cerium iron cobalt phosphide CeFeCoP2 (I-4m2) by DFT (r2SCAN) (remark: doubtful: the cell and its end members may not have kept one structure) => energy of mixing ΔE_mix (reference states: CeFe2P2 and CeCo2P2, both in space group I4/mmm) 23.88 meV/atom
cerium iron cobalt phosphide Ce2Fe3CoP4 (C222) by DFT (PBEsol) (remark: doubtful: the cell and its end members may not have kept one structure) => energy of mixing ΔE_mix (reference states: CeFe2P2 and CeCo2P2, both in space group I4/mmm) 6.282 meV/atom